At the r²SCAN + one-dimensional multiphonon theory with HSE06 coupling level, the complex formed by an As substitutional on N and a Ga vacancy (AsN–VGa) in wurtzite gallium mononitride (spin state with total moment 1 μB for defect charge -2 and 0 μB for defect charge -3) (remark: one charge would lose its carrier to a band; such values missed their lab check badly, and real capture can be far faster) shows an electron trapping cross-section at 300 K, direct multiphonon mechanism, trap charge -2 before capture of 6.2e-23 cm². At the HISS + one-dimensional multiphonon theory with HSE06 coupling level, a substitutional Ag atom (AgGe) in diamond-cubic germanium (Fd-3m, #227) (spin state with total moment 1 μB for defect charge 0 and 2 μB for defect charge -1) (remark: the spin is unsure; from an extrapolated curve; other routes probably dominate; such values missed their lab check badly, and real capture can be far faster) shows a hole capture cross section by direct multiphonon emission at 300 K for the defect in charge state -1 of 4.1e-18 cm². According to r²SCAN + one-dimensional multiphonon theory with HSE06 coupling, P on O's site in MgO (Fm-3m) (net spin 0 μB at charge +5 and 1 μB at charge +4) (remark: it has rearranged away from the named sites; one charge is never the lowest (negative U); an unsure charge correction; the carrier changes its orbital on the way; one vibration describes it poorly; from an extrapolated curve; other routes probably dominate; depends on where the coupling is taken; such values missed their lab check badly, and real capture can be far faster) has an electron trapping cross-section at 300 K, direct multiphonon mechanism, trap charge +5 before capture of 2.2e-22 cm². At the r²SCAN + one-dimensional multiphonon theory with HSE06 coupling level, As on Si's site next to a vacancy of C in 4H-SiC (P63mc) (on the hexagonal site of C and the hexagonal site of Si, net spin 0 μB at charge +1 and 1 μB at charge 0) (remark: the carrier changes its orbital on the way; other routes probably dominate; such values missed their lab check badly, and real capture can be far faster) shows a hole capture cross section by direct multiphonon emission at 300 K for the defect in charge state 0 of 9.1e-21 cm². According to r²SCAN + one-dimensional multiphonon theory with HSE06 coupling, an interstitial Ir atom (Ir_{i}) in quartz (silicon(IV) oxide) (P3_221, #154) (spin state with total moment 2 μB for defect charge +1 and 1 μB for defect charge 0, metastable form of the defect at charge +1) (remark: such values missed their lab check badly, and real capture can be far faster) has a hole capture cross section by direct multiphonon emission at 300 K for the defect in charge state 0 of 6.1e-20 cm². According to HISS + one-dimensional multiphonon theory with HSE06 coupling, the complex formed by a B substitutional on Si and an interstitial H atom (B_{Si}–H_{i}) in β-trisilicon tetranitride (spin state with total moment 1 μB for defect charge -1 and 0 μB for defect charge -2, metastable form of the defect at charge -1) (remark: it has rearranged away from the named sites; one charge is never the lowest (negative U); the pair isn't bound at some charges; from an extrapolated curve; other routes probably dominate; such values missed their lab check badly, and real capture can be far faster) has a hole capture cross section by direct multiphonon emission at 300 K for the defect in charge state -2 of 1.2e-17 cm². At the HSE06 + one-dimensional multiphonon theory level, the complex formed by an interstitial F atom and an interstitial H atom (F_{i}–H_{i}) in monoclinic hafnium(IV) oxide (P2_1/c, #14) (spin state with total moment 1 μB for defect charge -1 and 0 μB for defect charge -2, metastable form of the defect at charge -1) (remark: one charge is never the lowest (negative U); the pair isn't bound at some charges; the host also self-traps holes; from an extrapolated curve; other routes probably dominate; near or past the s-wave limit, so it only shows fast capture; depends on where the coupling is taken; such values missed their lab check badly, and real capture can be far faster) shows a hole capture cross section by direct multiphonon emission at 300 K for the defect in charge state -2 of 2.9e-16 cm², a hole capture cross section by direct multiphonon emission at 150 K for the defect in charge state -2 of 1.8e-16 cm², a hole capture cross section by direct multiphonon emission at 450 K for the defect in charge state -2 of 6.7e-16 cm², a Cp (300 K, direct multiphonon capture, defect charge q = -2 before capture) of 1.9e-09 cm³/s and a thermal activation energy of σp near 300 K, hole capture by the defect in charge state -2 of 0.04 eV. According to HISS + one-dimensional multiphonon theory with HSE06 coupling, a Si substitutional on Zr (SiZr) in monoclinic zirconium(IV) oxide (spin state with total moment 0 μB for defect charge 0 and 1 μB for defect charge -1, metastable form of the defect at charge 0) (remark: from an extrapolated curve; such values missed their lab check badly, and real capture can be far faster) has an electron trapping cross-section at 300 K, direct multiphonon mechanism, trap charge 0 before capture of 1.4e-18 cm². According to r²SCAN + one-dimensional multiphonon theory with HSE06 coupling, the complex formed by a substitutional As atom and an interstitial C atom (As_{Si}–C_{i}) in diamond cubic elemental silicon (spin state with total moment 0 μB for defect charge +1 and 1 μB for defect charge 0, metastable form of the defect at charge 0) (remark: from an extrapolated curve; such values missed their lab check badly, and real capture can be far faster) has a hole capture cross section by direct multiphonon emission at 300 K for the defect in charge state 0 of 4.9e-18 cm². According to DD-r²SCAN + one-dimensional multiphonon theory with HSE06 coupling, P on Si's site in HfSiO4 (I41/amd) (net spin 1 μB at charge -2 and 0 μB at charge -3) (remark: one charge is never the lowest (negative U); it has rearranged away from the named sites; one vibration describes it poorly; the repulsion is overstated; such values missed their lab check badly, and real capture can be far faster) has an electron trapping cross-section at 300 K, direct multiphonon mechanism, trap charge -2 before capture of 5e-21 cm². At the HSE06 + one-dimensional multiphonon theory level, the complex formed by a Li substitutional on Zn and an In vacancy (LiZn–VIn) in indium gallium zinc oxide (P2/m, #10) (with an ordered cation distribution, In sublattice site surrounded by 6 O at 2.19 Å on average, net spin moment 3 μB when the charge is +1 and 2 μB when it is 0) (remark: the same atoms are lower as another defect; from an extrapolated curve; other routes probably dominate; such values missed their lab check badly, and real capture can be far faster) shows an electron trapping cross-section at 300 K, direct multiphonon mechanism, trap charge +1 before capture of 3.9e-20 cm², an electron trapping cross-section at 150 K, direct multiphonon mechanism, trap charge +1 before capture of 3.2e-21 cm², an electron trapping cross-section at 450 K, direct multiphonon mechanism, trap charge +1 before capture of 2.4e-19 cm², an electron trapping coefficient at 300 K via direct multiphonon emission, trap charge state +1 prior to capture of 9.1e-13 cm³/s and a local Arrhenius activation energy of the electron-capture cross-section σn at about 300 K, trap charge +1 before capture of 0.12 eV. At the HSE06 + one-dimensional multiphonon theory level, a Cu substitutional on Hf (CuHf) in hafnium zirconate (Pc, #7) (spin state with total moment 1 μB for defect charge -2 and 0 μB for defect charge -3) (remark: such values missed their lab check badly, and real capture can be far faster) shows an electron trapping cross-section at 300 K, direct multiphonon mechanism, trap charge -2 before capture of 3.6e-20 cm², an electron trapping cross-section at 150 K, direct multiphonon mechanism, trap charge -2 before capture of 1.9e-21 cm², an electron trapping cross-section at 450 K, direct multiphonon mechanism, trap charge -2 before capture of 1.8e-19 cm², an electron trapping coefficient at 300 K via direct multiphonon emission, trap charge state -2 prior to capture of 3.1e-13 cm³/s and a local Arrhenius activation energy of the electron-capture cross-section σn at about 300 K, trap charge -2 before capture of 0.11 eV. At the HISS + one-dimensional multiphonon theory with HSE06 coupling level, a Cr substitutional on In (CrIn) in bixbyite diindium trioxide (Ia-3, #206) (6-coordinate In site, mean In–O bond length 2.19 Å, spin-only moments 1 μB (charge +2) and 2 μB (charge +1)) (remark: the carrier changes its orbital on the way; other routes probably dominate; depends on where the coupling is taken; such values missed their lab check badly, and real capture can be far faster) shows an electron trapping cross-section at 300 K, direct multiphonon mechanism, trap charge +2 before capture of 1.9e-20 cm². According to HSE06 + one-dimensional multiphonon theory, an Y substitutional on Si (YSi) in zinc-blende SiGe (chemically ordered alloy, total spin moment of 0 μ_B in the +1 charge state and 1 μ_B in the 0 charge state) (remark: one vibration describes it poorly; such values missed their lab check badly, and real capture can be far faster) has a hole capture cross section by direct multiphonon emission at 300 K for the defect in charge state 0 of 8e-16 cm², a hole capture cross section by direct multiphonon emission at 150 K for the defect in charge state 0 of 1.9e-16 cm², a hole capture cross section by direct multiphonon emission at 450 K for the defect in charge state 0 of 1.1e-15 cm², a Cp (300 K, direct multiphonon capture, defect charge q = 0 before capture) of 1.4e-08 cm³/s and a thermal activation energy of σp near 300 K, hole capture by the defect in charge state 0 of 0.03 eV. According to r²SCAN + one-dimensional multiphonon theory with HSE06 coupling, an Al vacancy (VAl) in alpha-aluminum(III) oxide (spin state with total moment 2 μB for defect charge -1 and 1 μB for defect charge -2, metastable form of the defect at charge -1) (remark: less sure for a partly filled level; from an extrapolated curve; near or past the s-wave limit, so it only shows fast capture; such values missed their lab check badly, and real capture can be far faster) has a hole capture cross section by direct multiphonon emission at 300 K for the defect in charge state -2 of 1.4e-14 cm². At the HISS + one-dimensional multiphonon theory with HSE06 coupling level, a N substitutional on O (NO) in beta-gallium sesquioxide (C2/m, #12) (O site in a shell of 4 Ga, mean radius 2.01 Å, charge states 0 and -1 with net moments of 1 μB and 0 μB respectively, the 0 state being metastable) (remark: such values missed their lab check badly, and real capture can be far faster) shows an electron trapping cross-section at 300 K, direct multiphonon mechanism, trap charge 0 before capture of 2.1e-18 cm².